First-principles data

We ran r²SCAN on the point defect F_i in VSi2 [P6_222] (lowest-energy site, F coordinated by 1 Si and 2 V, relative to gas-phase F2) (remark: not checked against measurements) and found that its solution energy without ZPE correction is 1.39 eV and its ZPE-corrected solution energy is 1.44 eV.
When the point defect Mn_Ti in rutile TiO2 (N↑ − N↓ equivalent to 3 μB at q = 0 and 4 μB at q = -1) is calculated with HSE06 (remark: depends on the cell's size), the ΔQ (0/-1) is 2.86 amu^½ Å and the largest atom displacement on changing charge state, 0/-1 is 0.17 Å.